Calculated properties

## LaHfSbO6 (P312), absolute temperature 600 K
r²SCAN results
lattice thermal conductivity κL in the a direction: 3.4 W/mK
κL along b: 3.4 W/mK
lattice thermal conductivity along the c axis: 2.4 W/mK

## aragonite-type LaBO3
r²SCAN results
static dielectric constant κ: 14
observed: static permittivity = 11.8 (ceramic, at about 15 GHz, sintered at 1300 C)

## tetragonal PbTiO3
r²SCAN results
Frohlich mass (hole): 0.59 mₑ
electron Fröhlich mass: 1.4 mₑ

## Sc3SiSe2 (C2/c)
r²SCAN results
Drude plasma frequency: 3.8 eV
RMS Fermi speed: 0.59 ×10⁶ m/s
logarithmic moment ωln of the Eliashberg function: 23 meV
ħω̄_2: 26 meV
EPC constant λ × second moment of the phonon energy ⟨ω²⟩: 150 meV²
phonon energy at 50% of the integrated e-ph coupling strength λ: 24 meV

## Rb2Cu(H2P2O7)2·2H2O (P-1)
r²SCAN results
root-mean-square displacement of hydrogen atoms along a at 298 K: 0.191 Å
root-mean-square displacement of hydrogen atoms along b at 298 K: 0.191 Å
rms thermal displacement of H atoms parallel to c at 298 K: 0.183 Å
root-mean-square displacement of phosphorus atoms along a at 298 K: 0.110 Å
root-mean-square displacement of phosphorus atoms along b at 298 K: 0.125 Å
rms thermal displacement of P atoms parallel to c at 298 K: 0.120 Å

## LaAs3O9 (C2221)
r²SCAN results
high-frequency dielectric constant: 3.00
refractive index: 1.73
birefringence: 0.080
below-gap reflectance: 0.072
electronic dipole polarizability: 19.3 Å³ per formula unit
max. polar LO freq.: 1027 cm^-1

## 3R-AgCrO2
r2SCAN+U and HSE06 results
wavenumber ν̃ of the most intense IR line: 489 cm^-1
band strength A of the most intense IR absorption: 1711 km/mol
sum of infrared (IR) band intensities: 2310 km/mol
max. polar LO freq.: 701 cm^-1

## Ba2MgO3 (C2/c)
r²SCAN results
mass-specific isochoric heat capacity at 298 K: 0.369 J/(g K)

## AgBiF5 (C2/c)
r²SCAN results
Ag–F nearest-neighbor distance: 2.06 Å
Bi–F nearest-neighbor distance: 2.20 Å

## LaAgO2 (R-3m), electron transport
r2SCAN+SOC results
Seebeck coefficient (1e+18 cm⁻³ doping, 600 K): -621 μV/K
Seebeck coefficient (1e+19 cm⁻³ doping, 600 K): -425 μV/K
Seebeck coefficient (1e+20 cm⁻³ doping, 600 K): -247 μV/K
Seebeck coefficient (1e+21 cm⁻³ doping, 600 K): -117 μV/K

## ilmenite-type MgSnO3, holes in the valence band
r2SCAN+SOC results
Seebeck coefficient (1e+18 cm⁻³ doping, 900 K): 893 μV/K
Seebeck coefficient (1e+19 cm⁻³ doping, 900 K): 695 μV/K
Seebeck coefficient (1e+20 cm⁻³ doping, 900 K): 497 μV/K
Seebeck coefficient (1e+21 cm⁻³ doping, 900 K): 300 μV/K

## CdAl4Sb4S (R3m), absolute temperature 300 K
r2SCAN+rVV10 results
phonon frequency below which 50% of the heat is carried for a grain size of 100 nm: 68 cm^-1
phonon frequency below which 90% of the heat is carried for a grain size of 100 nm: 110 cm^-1

## ordered CuAlTe1.5S0.5 (C2)
r2SCAN+rVV10 results
formation enthalpy: -0.5 eV/atom

## monazite NdPO4, absolute temperature 300 K
r²SCAN results
phonon frequency below which 50% of the heat is carried for a grain size of 100 nm: 70 cm^-1
phonon frequency below which 90% of the heat is carried for a grain size of 100 nm: 238 cm^-1

## Cu2WO4 (P-1)
r2SCAN+SOC results
remark: The undoped crystal's own electrons and holes change the coefficient by 10 μV/K or more up to 10¹⁹ per cm³ at 900 K, and the second set's often at heavier doping and lower temperature too. Those values, of which some even have their sign reversed, hang on the gap, and on giving electrons and holes the same relaxation time. r2SCAN usually makes a gap too narrow. HSE06 gives these bands a gap of 2.29 eV; The holes are so heavy that they may hop rather than move in bands, which the calculation assumes
intrinsic Seebeck coefficient at 600 K with DOS scattering: -725 μV/K
intrinsic Seebeck coefficient at 900 K with DOS scattering: -536 μV/K

## Ta2O5 (Cmcm)
r²SCAN results
remark: without LO-TO splitting
ω_max(Γ): 904 cm^-1

## AgCu2PSe4 (I-42m), electron transport
HSE06+SOC results
peak relaxation-time-normalized power factor at 300 K: 4.7 ×10¹⁰ W/(m K² s)
peak relaxation-time-normalized power factor at 600 K: 15 ×10¹⁰ W/(m K² s)
peak relaxation-time-normalized power factor at 900 K: 28 ×10¹⁰ W/(m K² s)

## Cu2SnSeS2 (Cmc21)
r²SCAN results
DOS(EF) (with SOC): 0.005 per eV per atom

## K3WO(SH)S3 (Pmn21)
r2SCAN+rVV10 and r2SCAN results
square of the largest thickness-shear coupling factor k: 1.2 %
largest effective transverse piezoelectric coefficient of a clamped film: 0.11 C/m²
largest piezoelectric energy harvesting (PEH) figure of merit: 0.24 GPa

## Ba2SiSe5 (Cm)
r2SCAN and r2SCAN+rVV10 results
high-frequency dielectric constant: 5.62
ε_ionic: 7.36
refractive index: 2.37
birefringence: 0.107
below-gap reflectance: 0.165
electronic dipole polarizability: 35.1 Å³ per formula unit

## PrAu3Al7 (R-3c)
r²SCAN results
Drude plasma frequency: 3.6 eV
RMS Fermi speed: 0.72 ×10⁶ m/s
density of states at the Fermi level for both spins: 0.18 per eV per atom
EPC constant λ: 0.19
transport EPC parameter: 0.20
phonon energy at 50% of the integrated transport EPC strength λtr: 18 meV

## SnGeSe2 (Pmn21)
r2SCAN+rVV10 results
mass-specific isochoric heat capacity at 298 K: 0.276 J/(g K)

## palmierite-type Ba3V2O8
HSE results
high-frequency dielectric constant: 3.53
refractive index: 1.88
birefringence: 0.015
below-gap reflectance: 0.093
electronic dipole polarizability: 22.6 Å³ per formula unit

## Na2TiO3 (C2/c), electron transport
r2SCAN+SOC results
Seebeck coefficient (1e+18 cm⁻³ doping, 900 K): -802 μV/K
Seebeck coefficient (1e+19 cm⁻³ doping, 900 K): -604 μV/K
Seebeck coefficient (1e+20 cm⁻³ doping, 900 K): -406 μV/K
Seebeck coefficient (1e+21 cm⁻³ doping, 900 K): -209 μV/K